DFT results

a-SiO2 slab with 4.1 surface OH per nm², reaction [CHO2]* + MoO2Cl2 → Cl* + [CHO2]MoO2Cl at a full inhibitor layer of HCOOH (bound by HCOOH + OH* → CHO2* + H2O; 4.1 per nm²), 1.45 nm² cell | r²SCAN+rVV10 (remark: an unconfirmed saddle; one patch of a glass that a learned potential made; the slab has a lower form) | Bader net atomic charge of the reacting Si at the saddle point: 3.29 e | Bader net atomic charge of the reacting O at the saddle point: -1.35 e | Bader net atomic charge of the reacting Mo at the saddle point: 2.55 e | Bader net atomic charge of the reacting Cl at the saddle point: -0.59 e
a free-standing (-111) film of 5 cation layers cut from monoclinic (P21/c) HfO2, with 3 HCl taken up on each face per 44 Å² cell | PBEsol on r²SCAN+rVV10 geometries (remark: not checked against measurements; sensitive to the arrangement of H) | magnitude of the vacuum-level step across the film: 0.00 eV
gas-phase ion-pair formation e⁻ + MeCHO → CH3CO⁺ + H⁻ + e⁻, parent molecule: acetaldehyde | B2GP-PLYP-D3(BJ)//ωB97X-D3(BJ) (remark: not checked against measurements) | 0 K thermochemical limit for the reaction: 10.09 eV
Si0.5Ge0.5(100)-(2×1) with one H per dimer atom, etch step (*Si)2GeH2 + H(g) → (*Si)GeH3 + *Si• (H• breaking the Ge-Si back bond, from the Ge side; once the site has reacted with 1 H2), at a site where one Ge atom starts bonded to H at 1.53, H at 1.54, Si at 2.39, Si at 2.40 Å, 1.22 nm² cell | r²SCAN+rVV10 (remark: this method missed its lab check on barriers; no saddle was found; one random arrangement of the alloy; semilocal DFT tends to lower or remove radicals' barriers) | energy barrier from the start of the reaction path: 0.00 eV
wurtzite GaN (P63mc, No. 186), Fe incorporated on the Ga sublattice (Fe_{Ga}), charge 0, spin 5/2, about C3v symmetry, nucleus: N with 3 Ga at 1.95 Å and 1 Fe at 1.97 Å, 1.97 Å from the atom with the most spin | hybrid DFT (HSE06) | isotropic ¹⁴N hfcc: 5.04 MHz | axial part b of the ¹⁴N hyperfine interaction (A∥ = a_iso + 2b): 0.95 MHz | ¹⁴N quadrupole coupling constant e²qQ/h: -0.75 MHz | electric field gradient asymmetry parameter: 0.00 | atomic spin population (Voronoi partitioning): 0.162 electrons | s contribution to the site's PAW-sphere spin magnetisation: 0.010 electrons
Si-Si bond cleavage in Si(SiH3)2F-SiH3 (a cluster model of silicon) by OH⁻ in aqueous solution, 3 further explicit waters, etchant at 1 mol/L, associative path | DLPNO-CCSD(T)/CBS//B3LYP-D4 plus ωB97M-V/SMD solvation (remark: this method missed its lab check; the change with temperature is unreliable; rough, as its top isn't a saddle) | log10 of the reaction rate per bond in 1/s from the Eyring equation at 80 °C with 1 M etchant: 7.4
amorphous InGaZnO4 surface with OH at an areal density of 6.9 nm⁻², Si atom (bonded to 3 H and N, and to O of the surface) of intact adsorbed trisilylamine, coverage 0.86 per nm² | HSE06 ΔSCF on r²SCAN+rVV10 geometries (remark: not checked against measurements; one small patch, and a learned potential made the glass; the surface is metastable, as it has a lower form; at best metastable, as a reacted form is lower) | Si 2p3/2 core-level shift with respect to gaseous SiH3(NSi2H6) (its Si bound to 3 H and N): -1.30 eV
diamond cubic Si (Fd-3m, No. 227), complex of a monovacancy and an interstitial O atom (V_{Si}–O_{i}), charge -1, spin 1/2, about C2v symmetry, nucleus: Si with 4 Si at 2.35 to 2.36 Å, 3.94 Å from the atom with the most spin, mean of 4 alike | r²SCAN on HSE06 geometries (remark: the isotropic part lacks core polarization) | isotropic ²⁹Si hyperfine parameter A_iso: -16.7 MHz | silicon-29 dipolar hyperfine coupling constant (A∥ − A_iso)/2: -2.10 MHz
the reaction Ru(C2H5)Cp(CO)2* → Ru(C2H4)Cp(CO)2* + H* on Ru(0001) precovered with 1.9 (Cp) per nm², 1.59 nm² cell | RPBE//rev-vdW-DF2 (remark: the reactant is unbound in this method, so this means little) | barrier height from the adsorbed reactant to the transition state: 1.15 eV
β-Si3N4(0001) surface terminated with 6.0 OH nm⁻² and 6.0 NH nm⁻², reaction Ru(chd)(CO)3 → Ru(chd)(CO)2* + CO (Ru(chd)(CO)3 = tricarbonyl(1,3-cyclohexadiene)ruthenium), 1.50 nm² cell | ωB97M-V//r²SCAN+rVV10 (remark: r2SCAN+rVV10 missed its lab check on barriers; the slab has a lower form) | Ea from the adsorbed state: 1.45 eV | transition-state energy relative to the separated reactants: 0.73 eV
the aqueous reaction HF + GeCl3(OGeH3) → GeFCl3 + GeH3(OH), undissociated molecules at 1 mol/L in pure water, no explicit solvent | DLPNO-CCSD(T)/CBS//B3LYP-D4 plus ωB97M-V/SMD solvation (remark: checked against only a few measurements; the continuum hydrates HF too weakly) | free energy of reaction ΔGr (T = 25 °C): 5.6 kJ/mol
In-Ga-Zn oxide (amorphous, 1:3:2 metal atomic ratio), O atom (bonded to 1 Ga and 2 Zn; 1.78 Å from the defect) at interstitial H (charge +1; as a hydroxyl; nearest metals Ga at 2.4 Å, Zn at 2.6 Å, In at 2.6 Å, Ga at 2.7 Å and Zn at 2.9 Å) | DFT (r2SCAN) (remark: not checked against measurements; a learned potential made the glass; without the cell's charged background, about 0.2 eV higher per unit of positive charge; with the core hole its sign may differ) | initial-state contribution to the O 1s binding energy shift from the average over O atoms in the defect-free film: -0.08 eV | initial-state O 1s core-level shift (CLS) from the same atom's binding energy in the pristine structure: 0.11 eV